According to r2SCAN shifted to the HSE06 gap, BaTe3O7 in No. 14 has a refractive index extrapolated to infinite wavelength of 2.04, a high-frequency dielectric constant of 4.18, a RI at 589 nm of 2.10, a Δn(λ → ∞) of 0.097, a birefringence at a wavelength of 589 nm of 0.109 and an Abbe's number of 25.
At the r2SCAN+rVV10 shifted to the HSE06 gap level, Ge(BF4)2 in No. 12 shows a refractive index extrapolated to infinite wavelength of 1.54, a high-frequency dielectric constant of 2.38, a RI at 589 nm of 1.56, a Δn(λ → ∞) of 0.048, a birefringence at a wavelength of 589 nm of 0.048 and an Abbe's number of 52.
At the r2SCAN+rVV10 shifted to the HSE06 gap level, C12H9Cl5FeN3P3 in No. 11 shows a refractive index extrapolated to infinite wavelength of 1.79, a high-frequency dielectric constant of 3.21, a RI at 589 nm of 1.83, a Δn(λ → ∞) of 0.159, a birefringence at a wavelength of 589 nm of 0.198 and an Abbe's number of 26.
At the r2SCAN shifted to the HSE06 gap level, ordered Cs0.5K0.5ClO4 in No. 166 shows a refractive index extrapolated to infinite wavelength of 1.55, a high-frequency dielectric constant of 2.39, a RI at 589 nm of 1.56, a Δn(λ → ∞) of 0.003, a birefringence at a wavelength of 589 nm of 0.003 and an Abbe's number of 78.
According to r2SCAN shifted to the HSE06 gap, Ac2AuIrO8 in P-1 has a refractive index extrapolated to infinite wavelength of 3.03, a high-frequency dielectric constant of 9.15, a RI at 589 nm of 3.00, a Δn(λ → ∞) of 0.568, a birefringence at a wavelength of 589 nm of 1.485 and a direct absorption onset at α = 1 μm⁻¹ of 1.13 eV.
At the r2SCAN+U shifted to the HSE06 gap level, SrNi2(AsO4)2 in No. 148 shows a refractive index extrapolated to infinite wavelength of 1.85, a high-frequency dielectric constant of 3.41, a RI at 589 nm of 1.88, a Δn(λ → ∞) of 0.015, a birefringence at a wavelength of 589 nm of 0.017 and an Abbe's number of 43.
According to r2SCAN shifted to the HSE06 gap, LaScS3 in No. 62 has a refractive index extrapolated to infinite wavelength of 2.58, a high-frequency dielectric constant of 6.64, a RI at 589 nm of 2.77, a Δn(λ → ∞) of 0.043, a birefringence at a wavelength of 589 nm of 0.058 and an Abbe's number of 10.
According to r2SCAN+rVV10 shifted to the HSE06 gap, Y3Ag4AlS8 in No. 12 has a refractive index extrapolated to infinite wavelength of 2.62, a high-frequency dielectric constant of 6.85, a RI at 589 nm of 2.85, a Δn(λ → ∞) of 0.099, a birefringence at a wavelength of 589 nm of 0.119 and a direct absorption onset at α = 1 μm⁻¹ of 2.36 eV.
According to r2SCAN+rVV10 shifted to the HSE06 gap, Cs2Pm2ZrS6 in No. 12 has a refractive index extrapolated to infinite wavelength of 2.23, a high-frequency dielectric constant of 4.97, a RI at 589 nm of 2.37, a Δn(λ → ∞) of 0.143, a birefringence at a wavelength of 589 nm of 0.197 and an Abbe's number of 10.
At the r2SCAN shifted to the HSE06 gap level, Lu2PoO2 in No. 139 shows a refractive index extrapolated to infinite wavelength of 2.78, a high-frequency dielectric constant of 7.74, a RI at 589 nm of 3.23, a Δn(λ → ∞) of 0.413, a birefringence at a wavelength of 589 nm of 0.859 and a direct absorption onset at α = 1 μm⁻¹ of 2.18 eV.
At the r2SCAN+rVV10 shifted to the HSE06 gap level, Ca2GeSe4 in No. 40 shows a refractive index extrapolated to infinite wavelength of 2.47, a high-frequency dielectric constant of 6.10, a RI at 589 nm of 2.64, a Δn(λ → ∞) of 0.073, a birefringence at a wavelength of 589 nm of 0.084 and a direct absorption onset at α = 1 μm⁻¹ of 3.26 eV.
At the r2SCAN+rVV10 shifted to the HSE06 gap level, RbKAgAs in No. 11 shows a refractive index extrapolated to infinite wavelength of 2.56, a high-frequency dielectric constant of 6.54, a RI at 589 nm of 3.20, a Δn(λ → ∞) of 0.408, a birefringence at a wavelength of 589 nm of 0.989 and a direct absorption onset at α = 1 μm⁻¹ of 2.15 eV.
According to r2SCAN shifted to the HSE06 gap, ordered TiPtGe0.5Si0.5 in No. 6 has a refractive index extrapolated to infinite wavelength of 3.88, a high-frequency dielectric constant of 15.0, a RI at 589 nm of 4.72, a Δn(λ → ∞) of 0.003, a birefringence at a wavelength of 589 nm of 0.006 and a direct absorption onset at α = 1 μm⁻¹ of 2.50 eV.
At the r2SCAN shifted to the HSE06 gap level, ordered In1.5Ga0.5O3 in No. 206 shows a refractive index extrapolated to infinite wavelength of 1.98, a high-frequency dielectric constant of 3.93, a RI at 589 nm of 2.04, an Abbe's number of 22, a direct absorption onset at α = 1 μm⁻¹ of 3.50 eV and a computed E_onset − Eg of 0.75 eV.
At the r2SCAN shifted to the HSE06 gap level, CuInZrSeS2 in No. 63 shows a refractive index extrapolated to infinite wavelength of 3.26, a high-frequency dielectric constant of 10.6, a RI at 589 nm of 3.84, a Δn(λ → ∞) of 0.205, a birefringence at a wavelength of 589 nm of 0.810 and a direct absorption onset at α = 1 μm⁻¹ of 1.25 eV.
According to r2SCAN shifted to the HSE06 gap, Ca7CuPt2O12 in C2 has a refractive index extrapolated to infinite wavelength of 2.03, a high-frequency dielectric constant of 4.13, a RI at 589 nm of 2.08, a Δn(λ → ∞) of 0.075, a birefringence at a wavelength of 589 nm of 0.088 and an Abbe's number of 27.
At the r2SCAN+rVV10 shifted to the HSE06 gap level, PdC10N2H10Cl4 in No. 12 shows a refractive index extrapolated to infinite wavelength of 1.93, a high-frequency dielectric constant of 3.74, a RI at 589 nm of 2.02, a Δn(λ → ∞) of 0.450, a birefringence at a wavelength of 589 nm of 0.532 and a direct absorption onset at α = 1 μm⁻¹ of 2.56 eV.
At the r2SCAN+rVV10 shifted to the HSE06 gap level, BaSn2S3 in No. 15 shows a refractive index extrapolated to infinite wavelength of 2.93, a high-frequency dielectric constant of 8.57, a RI at 589 nm of 3.60, a Δn(λ → ∞) of 0.298, a birefringence at a wavelength of 589 nm of 0.566 and a direct absorption onset at α = 1 μm⁻¹ of 1.74 eV.
According to r2SCAN shifted to the HSE06 gap + SOC, PN4H8At in No. 125 has a refractive index extrapolated to infinite wavelength of 1.73, a high-frequency dielectric constant of 3.01, a RI at 589 nm of 1.78, a Δn(λ → ∞) of 0.074, a birefringence at a wavelength of 589 nm of 0.076 and an Abbe's number of 25.
According to r2SCAN shifted to the HSE06 gap, MgAs2 in No. 98 has a refractive index extrapolated to infinite wavelength of 3.11, a high-frequency dielectric constant of 9.68, a RI at 589 nm of 3.67, a Δn(λ → ∞) of 0.047, a birefringence at a wavelength of 589 nm of 0.073 and a direct absorption onset at α = 1 μm⁻¹ of 1.77 eV.
At the r2SCAN shifted to the HSE06 gap + SOC level, RbK2Tl2Cl5 in No. 71 shows a refractive index extrapolated to infinite wavelength of 1.79, a high-frequency dielectric constant of 3.22, a RI at 589 nm of 1.85, a Δn(λ → ∞) of 0.030, a birefringence at a wavelength of 589 nm of 0.041 and an Abbe's number of 20.
According to r2SCAN+rVV10 shifted to the HSE06 gap, KHg2AlBr4 in P1 has a refractive index extrapolated to infinite wavelength of 2.05, a high-frequency dielectric constant of 4.21, a RI at 589 nm of 2.29, a Δn(λ → ∞) of 0.372, a birefringence at a wavelength of 589 nm of 0.813 and a direct absorption onset at α = 1 μm⁻¹ of 2.40 eV.
According to r2SCAN shifted to the HSE06 gap, KSb(CO3)2 in No. 15 has a refractive index extrapolated to infinite wavelength of 1.69, a high-frequency dielectric constant of 2.85, a RI at 589 nm of 1.72, a Δn(λ → ∞) of 0.104, a birefringence at a wavelength of 589 nm of 0.108 and an Abbe's number of 37.
According to r2SCAN+U shifted to the HSE06 gap, LiCo2TeO6 in P1 has a refractive index extrapolated to infinite wavelength of 2.22, a high-frequency dielectric constant of 4.94, a RI at 589 nm of 2.64, a Δn(λ → ∞) of 0.267, a birefringence at a wavelength of 589 nm of 0.699 and a direct absorption onset at α = 1 μm⁻¹ of 2.25 eV.
According to r2SCAN shifted to the HSE06 gap, Li5US5 in C2/m has a refractive index extrapolated to infinite wavelength of 2.22, a high-frequency dielectric constant of 4.95, a RI at 589 nm of 2.37, a Δn(λ → ∞) of 0.035, a birefringence at a wavelength of 589 nm of 0.050 and a direct absorption onset at α = 1 μm⁻¹ of 3.10 eV.
At the r2SCAN+rVV10 shifted to the HSE06 gap level, C8H8ClN3O5Ru in P-1 shows a refractive index extrapolated to infinite wavelength of 1.86, a high-frequency dielectric constant of 3.47, a RI at 589 nm of 1.93, a Δn(λ → ∞) of 0.236, a birefringence at a wavelength of 589 nm of 0.308 and an Abbe's number of 15.
At the r2SCAN shifted to the HSE06 gap level, Ca5CuO6 in No. 12 shows a refractive index extrapolated to infinite wavelength of 1.87, a high-frequency dielectric constant of 3.48, a RI at 589 nm of 1.91, a Δn(λ → ∞) of 0.038, a birefringence at a wavelength of 589 nm of 0.040 and an Abbe's number of 26.
At the r2SCAN+rVV10 shifted to the HSE06 gap level, Ge2SiAs3 in No. 12 shows a refractive index extrapolated to infinite wavelength of 3.42, a high-frequency dielectric constant of 11.7, a RI at 589 nm of 4.05, a Δn(λ → ∞) of 0.111, a birefringence at a wavelength of 589 nm of 0.137 and a direct absorption onset at α = 1 μm⁻¹ of 1.56 eV.
According to r2SCAN+rVV10 shifted to the HSE06 gap, BiAlBr6 in No. 2 has a refractive index extrapolated to infinite wavelength of 2.05, a high-frequency dielectric constant of 4.20, a RI at 589 nm of 2.14, a Δn(λ → ∞) of 0.039, a birefringence at a wavelength of 589 nm of 0.050 and an Abbe's number of 16.
At the r2SCAN shifted to the HSE06 gap level, NpB12H12 in No. 1 shows a refractive index extrapolated to infinite wavelength of 2.03, a high-frequency dielectric constant of 4.12, a RI at 589 nm of 2.13, a Δn(λ → ∞) of 0.048, a birefringence at a wavelength of 589 nm of 0.185 and a direct absorption onset at α = 1 μm⁻¹ of 1.72 eV.
According to r2SCAN+U shifted to the HSE06 gap, Mn2Fe(PO4)3 in C2/c has a refractive index extrapolated to infinite wavelength of 1.94, a high-frequency dielectric constant of 3.76, a RI at 589 nm of 2.14, a Δn(λ → ∞) of 0.120, a birefringence at a wavelength of 589 nm of 0.171 and a direct absorption onset at α = 1 μm⁻¹ of 2.29 eV.
According to r2SCAN+U shifted to the HSE06 gap, MnSiO3 in Pbcn has a refractive index extrapolated to infinite wavelength of 1.71, a high-frequency dielectric constant of 2.92, a RI at 589 nm of 1.73, a Δn(λ → ∞) of 0.003, a birefringence at a wavelength of 589 nm of 0.003 and an Abbe's number of 56. When MnSiO3 (rhodonite, P-1) is measured, the refractive index is 1.73 (at 589 nm, anisotropic crystal) and the size of the birefringence is 0.014 (at 589 nm).